PBEsol run on 24R-SiC, Zn(Si) center (site 1 of 8), 4.17% Zn (remark: doubtful: the cell isn't fully relaxed) finished: net spin magnetisation per cell = 0.876 Bohr magnetons, largest local magnetic moment (spin contribution) = 0.129 Bohr magnetons
LDA+SOC run on Sc3CoIn2 [P4/mmm], (110) surface, 4.5 Å film (remark: doubtful: it includes the strain energy of another functional's geometry) finished: E_surf = 1.3 J m-2
N12-SX run on monoclinic Sc₄S₅Se(010) [C2/m], 7.4 Å film finished: electron affinity (EA) = 4.1 eV
r²SCAN run on tetragonal SrIn₈(100) [I4/mmm], 9.8 Å film finished: ⟨dNN⟩ = 3.065 angstrom, shortest interatomic distance = 2.930 angstrom
r²SCAN run on rhombohedral Ca₄RhAu₃ [R3̄m] finished: lattice constant a = 5.027 angstrom, lattice constant c = 24.68 angstrom, ρ_calc = 7.876 g/cm^3, ⟨dNN⟩ = 3.005 angstrom, shortest interatomic distance = 2.981 angstrom
r2SCAN+D3(BJ) run on monoclinic ZnSbI [C2/c], In(Zn) center, 1 in 10 (remark: doubtful) finished: substitution energy = 1.0 eV
PET-OMat-S (machine-learned potential) run on MgTi4S8 [R-3m], N substituting for S (3-fold site), 1 in 32 finished: substitution energy = 0.5 eV
r2SCAN+rVV10 run on monoclinic TiMo₂S₆ [Cm], freestanding sheet, 2 layers finished: ionization potential = 6.2 eV
HSE06 run on rutile-type WO₂ finished: calculated band gap Eg = 0.0 eV
r2SCAN+D4 run on monoclinic In₃Al₂P₅(010) [Cm], 8.1 Å film finished: ionization potential = 5.7 eV
HSE06 run on orthorhombic Ti₃Nb₃Al₁₀ [Cmmm], V(Ti)× center (next to 8 Al and 4 Ti), 32-atom cell, from the pure elements (remark: doubtful: it includes the strain energy of another functional's geometry) finished: ΔEf = 1.9 eV
PBEsol run on orthorhombic MnFe₅Co₂(010) [Cmm2], 9.9 Å film (remark: doubtful) finished: E_surf = 2.8 J m-2
WC run on Fe2MnGeN [I4/mcm] (remark: not the ground state) finished: total magnetic moment per atom = 0.2 μB per atom
r²SCAN run on L12 Pt₃Ag(311) [Pm3̄m], 5.9 Å film finished: work function φ = 5.0 eV
r2SCAN+rVV10 run on ZrPbO4 [I41md], (110) surface, 9.8 Å film finished: electron affinity (EA) = 6.3 eV
HSE06 run on tetragonal SrZn₂InGa [I4mm] finished: electronic density of states near the Fermi level (within about 0.4 eV) = 0.307 states/eV per atom